Calculated properties

r²SCAN+rVV10 predicts that GaBaAs in P3m1 has an electron band mass of 0.34 mₑ.
r2SCAN gives In4Pt2Mg in R-3m an ε2 at 0.5 eV excluding the intraband (Drude) term of 96, an ε2 at 0.75 eV excluding the intraband (Drude) term of 63, an ε2 at 1 eV excluding the intraband (Drude) term of 38, an ε2 at 1.25 eV excluding the intraband (Drude) term of 28, an ε2 at 1.5 eV excluding the intraband (Drude) term of 19 and an ε2 at 2 eV excluding the intraband (Drude) term of 10.
r2SCAN gives Sc2SbSe in P-6m2 an ε2 at 3 eV excluding the intraband (Drude) term of 9.0 and an ε2 at 5 eV excluding the intraband (Drude) term of 8.2.
r2SCAN gives Fe3ZrGe2 in P6_3/mmc a shortest Fe–Ge bond length of 2.38 angstrom, a nearest-neighbour spacing d(Fe–Fe) of 2.50 angstrom and a shortest Zr–Ge bond length of 2.82 angstrom.
r²SCAN+rVV10 gives PtNaCsSb2 in Cmcm an electric field gradient Vzz at Cs of -3.53 ×10²¹ V/m², an electric field gradient asymmetry η at the cesium nucleus of 0.88, an unsigned quadrupole coupling constant (QCC) of Cs of 0.293 MHz, a max. NQR freq. (Cs) of 0.058 MHz, an electric field gradient Vzz at Na of 0.85 ×10²¹ V/m² and an electric field gradient asymmetry η at the sodium nucleus of 0.69.
r2SCAN predicts that TaNb2Mn8Al in P3m1 has a mean Ta Bader volume of 16.5 Å^3, a mean Nb Bader volume of 15.9 Å^3, a mean Mn Bader volume of 13.6 Å^3 and a mean Al Bader volume of 12.2 Å^3.
r2SCAN gives TaTi2Ge in P4/mmm a mean Ti Bader volume of 11.3 Å^3, a mean Ta Bader volume of 21.7 Å^3 and a mean Ge Bader volume of 21.0 Å^3.
r²SCAN+U predicts that Ca2VWO6 in C2/m has an electric field gradient Vzz at Ca of -2.54 ×10²¹ V/m², an electric field gradient asymmetry η at the calcium nucleus of 0.44, an unsigned quadrupole coupling constant (QCC) of Ca of 2.51 MHz, a max. NQR freq. (Ca) of 0.527 MHz, an electric field gradient Vzz at V of -0.68 ×10²¹ V/m² and an electric field gradient asymmetry η at the vanadium nucleus of 0.47.
r2SCAN gives Ni2HfSi3 in I4/mmm a G-modulus of 104 GPa, a Young's modulus E of 261 GPa, a Poisson's ratio (μ) of 0.26, a mass per unit volume of 7.65 g/cm^3, a bulk modulus of 176 GPa and a universal anisotropy of 0.13.
r2SCAN predicts that Pd5Ce3Si in Imma has a magnetization of 0.18 T and a spin polarization at EF of 38 %.
r2SCAN predicts that SnInY4N in Cmcm has a CIELAB lightness L* of 71, a colour parameter a* of 5, a colour coordinate b* of 5 and a C* of 8.
r2SCAN predicts that AgBaF4 in Cmcm has a 4d-projected electron count per Ag site in the occupied bands of 9.4, an EF-referenced center of mass of the occupied Ag 4d partial DOS of -3.00 eV, a 5p-projected electron count per Ba site in the occupied bands of 5.9, an EF-referenced center of mass of the occupied Ba 5p partial DOS of -11.36 eV, a 2p-projected electron count per F site in the occupied bands of 5.7 and an EF-referenced center of mass of the occupied F 2p partial DOS of -3.89 eV.
r2SCAN gives Al3MgLiH12 in P2_1/c a hole effective mass at 11 degrees from the direction perpendicular to the bc plane of 3.4 mₑ, a mh* (∥ b) of 7.8 mₑ and a hole effective mass at 11° from the c axis of 9.1 mₑ.
r2SCAN gives GaZn3Hf4 in Pmm2 an electric field gradient Vzz at Ga of 6.77 ×10²¹ V/m², an electric field gradient asymmetry η at the gallium nucleus of 0.03, an unsigned quadrupole coupling constant (QCC) of Ga of 28.0 MHz and a max. NQR freq. (Ga) of 14.0 MHz.
r2SCAN predicts that Rh2BaSb2 in P4/nmm has a resistivity–mean free path product along the worst axis of 56.9 ×10⁻¹⁶ Ω m².
r²SCAN+U+rVV10 gives V3LiCl8 in R-3m a V local moment of 2.27 μ_B.
HSE06 predicts that SrBiO4B in P2_1/c has a calculated band-gap energy of 4.7 eV.
r2SCAN gives PtPdSr2N2 in Pmmm an E_f of -0.7 eV/atom.
r²SCAN+U predicts that NbTi2Sr3O9 in P-3m1 has a cell volume per atom of 12 A^3/atom.
r2SCAN gives Y2MgPd3Al4 in P-4m2 a plasma frequency of 5.02 eV, a √⟨v_F²⟩ of 5.31 ×10⁵ m/s, a ρλ of 11.1 ×10⁻¹⁶ Ω m², a minimum plasma energy ħω_p of 2.92 eV, a maximum plasma frequency of 5.80 eV and a ρ × λ (best axis) of 8.33 ×10⁻¹⁶ Ω m².
r²SCAN+rVV10 shifted to the HSE06 gap gives NiKRbH6 in P3m1 a photon energy hν at the 1 per micron onset of direct absorption of 4.36 eV, a calculated excess of the optical onset over the energy gap of 0.07 eV, a photon energy hν at the 10 per micron onset of direct absorption of 4.67 eV, a direct contribution to the absorption coefficient at 589 nm of 0.00 per μm and an ideal solar cell efficiency for a 0.5 μm thick absorber with direct absorption only of 0.0 %.
r²SCAN+U shifted to the HSE06 gap predicts that Rb2NaWF6 in Fm-3m has a zero-frequency electronic refractive index of 1.53, an ion-clamped dielectric constant of 2.33, a refractive index at 589 nm of 1.54, an Abbe's number of 70, a photon energy hν at the 1 per micron onset of direct absorption of 6.57 eV and a calculated excess of the optical onset over the energy gap of 3.35 eV.
r²SCAN+U predicts that ULiNaF6 in P4_2nm has a mean Na Bader volume of 7.8 Å^3, a mean Li Bader volume of 3.2 Å^3, a mean U Bader volume of 17.5 Å^3 and a mean F Bader volume of 16.5 Å^3.
r2SCAN gives InRhZrMg in F-43m a shortest Mg–In bond length of 2.86 angstrom, a shortest Mg–Zr bond length of 2.86 angstrom and a shortest Zr–Rh bond length of 2.86 angstrom.
r2SCAN gives Pd2RhCr in P4/mmm a cell volume per atom of 14 A^3/atom.
r²SCAN+rVV10 gives Pd2Se3 in Pmmn a mh* (∥ b) of 0.20 mₑ, a hole effective mass along the c axis of 2.9 mₑ and a hole effective mass along the a axis of 5.4 mₑ.
r2SCAN predicts that Ag6AuSn in Pmm2 has a bare Drude plasma energy of 6.35 eV, a lowest bare plasma energy over all polarisations of 5.36 eV, a −ε′/ε″ (633 nm) of 1.6, a total solar absorptance of an opaque surface of 22 %, a daylight transmittance of a 10 nm film of 32 % and a width of the photon-energy range with hyperbolic dispersion of 0.00 eV.
r²SCAN+U gives Ti2VO4 in Fdd2 an opposite-spin valence band edge below the VBM of 0.10 eV and a fully spin-polarised energy range at the bottom of the conduction band of 0.55 eV.
r2SCAN gives Ag2Cu2Pd5 in P-1 a calculated band-gap energy of 0.0 eV.
r2SCAN gives InCu in Cmcm an average QTAIM charge of Cu of -0.33 e and an average QTAIM charge of In of 0.33 e.
r2SCAN predicts that Co2Sn3 in P63/mmc has a density of states at the Fermi energy including spin-orbit interaction of 0.34 per eV per atom.
HSE06 gives UCrF6 in C2/m a calculated band-gap energy of 2.4 eV.